r2SCAN meta-GGA run on PdAcH3 (Pm-3m) finished: volume per atom = 12.3 Å³/atom
r2SCAN meta-GGA run on SnCaAs (P4/nmm) finished: volume per atom = 25.9 Å³/atom
optB86b-vdW run on ordered Sn0.5Ge0.5F2 (P21) finished: volume per atom = 16.7 Å³/atom
GGA-PBEsol run on Ir3Mg2Ge (R-3m) finished: volume per atom = 15.9 Å³/atom